First-principles data

| formula | space group | system | method | remark | result |
|---|---|---|---|---|---|
| FrTl2NbS4 | I-42m | +1.6% uniaxial strain along [110], other dimensions held | r2SCAN meta-GGA | - | energy relative to the unstrained cell 0.839 meV/atom; uniaxial stress, positive in tension 0.507 GPa |
| Ga<sub>2</sub>HfIn<sub>3</sub>Pd<sub>6</sub> | Cmmm | - | DFT (PBEsol) | - | longitudinal speed of sound in a polycrystal 4.174 km/s; transverse speed of sound in a polycrystal 1.767 km/s; elastic Debye temperature 234.5 K |
| CoLaO<sub>3</sub> | Imma | - | DFT (PBEsol) | - | density of states within about 0.2 eV of the Fermi level 0.537 states/eV per atom |
| AsIn<sub>4</sub>N<sub>3</sub> | Pm-3m | - | DFT (PBEsol) | - | volume 15.3 Å³/atom |
| KRbSr2Bi2 | P4mm | - | DFT (PBEsol) | - | highest zone-centre vibration of the computed cell 144.2 cm⁻¹; energy of mixing from RbSrBi and KSrBi in the P4/nmm structure 0.935 meV/atom |
| CaF2-type NiSi<sub>2</sub> | - | +3% axial strain in the [110] direction | DFT (PBEsol) | without LO-TO splitting | highest zone-center phonon 354 cm-1 |
| V5WC3 | P3m1 | - | r2SCAN meta-GGA | - | formation energy -0.52 eV/atom |
| AlCsSi | P6<sub>3</sub>/mmc | - | DFT (PBEsol) | - | formation energy 0.00 eV/atom |
| RbLiGa2S4 | I-4 | - | GAM | - | volume 25.1 Å³/atom |
| Cu<sub>2</sub>Sn<sub>2</sub>Sr | C2/m | +1% axial strain in the [001] direction | r2SCAN meta-GGA | without LO-TO splitting | highest zone-center phonon 202 cm-1 |
| Cs2KAlH6 | Fm-3m | - | r2SCAN meta-GGA | - | formation energy -0.35 eV/atom |
| RbIn4I5 | I4/m | +2.25% biaxial strain in the (001) plane | PBE0+SOC | - | lowest optical phonon at the zone centre (negative if imaginary) 18.89 cm⁻¹ |